Simulation summary

monoclinic Ga2Ge2O7 [C2/m] by r2SCAN → mean distance between the gallium site and the 6 closest atoms 2.015 angstrom
monoclinic Ga3SeS [P2/m] by r2SCAN → mean distance between the gallium site and the 6 closest atoms 2.753 angstrom
ScInGa2N4 [C2/m] by r2SCAN → mean distance between the gallium site and the 6 closest atoms 2.151 angstrom
Ga6AsP2Sb3 [C2/m] by r2SCAN → mean distance between the gallium site and the 6 closest atoms 2.751 angstrom